r²SCAN+rVV10//rev-vdW-DF2 predicts that surface-bound SiH$_{3}$CH$_{3}$ on (210)-oriented HfSi (silicon termination, axial lengths b < c < a) (remark: the same calculation in rev-vdW-DF2 missed its lab check) has an adsorption energy E$_{ads}$ (negative = bound) of -1.35 eV and a ΔE$_{form}$ with CH$_{4}$, SiH$_{4}$ and H$_{2}$ gases as the energy reference of -1.09 eV.
rev-vdW-DF2//r²SCAN+rVV10 predicts that SiH3(NEt2) adsorbed on bare α-Al2O3(0001) (coverage 0.73 per nm², intact) (remark: not checked against measurements; partly dissociated, with a bond stretched by over 18%; at best metastable, as a reacted form is lower in r2SCAN+rVV10) has an adsorption energy (negative if bound) of -2.18 eV.
r²SCAN+rVV10 predicts that Mo(NtBu)2(NMe2)2 adsorbed on bare TiN(100) (molecularly adsorbed at 0.56 per nm²) (remark: this method missed its lab check) has an adsorption energy (negative if bound) of -4.38 eV.
rev-vdW-DF2 predicts that SiF$_{4}$ adsorbed on the Mo(110) surface precovered with 14.3 × 10^14 Si atoms/cm² (in-plane cell area 1.12 nm²) (remark: this method missed its lab check on clean surfaces) has an adsorption energy E$_{ads}$ (negative = bound) of -0.22 eV and a ΔΔE_ads vs. clean surface (positive = weaker binding) of 0.00 eV.